DFT results

* ZrTaC2(10-10) slab (space group R-3m), 5.6 Å thick film: DFT (PBEsol) mean distance to the nearest neighbour 2.071 Å, distance between the film's outermost nuclei 4.434 Å, shortest distance between two atoms 1.988 Å
* GeSi7 (space group Pm): r2SCAN meta-GGA calculated widest gap near the Fermi level 0.718 eV, calculated gap between filled and empty levels 0.718 eV
* MoSeTe (space group Pmn21): r2SCAN meta-GGA calculated band gap 0.00 eV
* NiAs-type CrSb(11-20) slab (space group P63/mmc), 8.0 Å thick film: DFT-LDA density of states within about 0.4 eV of the Fermi level 0.689 states/eV per atom, spin polarisation near the Fermi level 39.30 %, largest spin moment on one atom 3.484 μB
* cubic RbCdF3, K substituting for Rb, 1 in 8: r2SCAN meta-GGA (remark: doubtful) substitution energy 0.17 eV
* MgZn4SSe4 (space group R3m), Zn-site Li (Li_Zn) (site 2 of 4), 1 of 12 replaced: PET-OMat-S (machine-learned potential) substitution energy -0.37 eV
* CrGaO3 (space group R32), neutral Ga antisite on the Cr site (Ga_Cr), supercell of 40 atoms: DFT (PBE) net spin moment of the cell 3 μB, largest spin moment on one atom 2.631 μB
* In2PAs(11-20) slab (space group R3m), 4.3 Å thick film: HSE06 hybrid DFT ionization energy 5.66 eV
* MgIn2, (010)-oriented film, thickness ≈ 9 Å, indexed as {001} in the underlying tetragonal cell: DFT (PBEsol) calculated band gap 0.00 eV
* cubic ReO3 (space group Pm-3m): MS2 density of states within about 0.4 eV of the Fermi level 0.219 states/eV per atom
* Hf5C2N3 (space group I4/mmm), (110) surface, 6.8 Å film: PET-MAD-S 1.6 (machine-learned potential) surface energy 1.69 J/m2
* GeSi2N4(010) slab (space group P21/m), 6.0 Å thick film: DFT (PBEsol) ionization energy 6.23 eV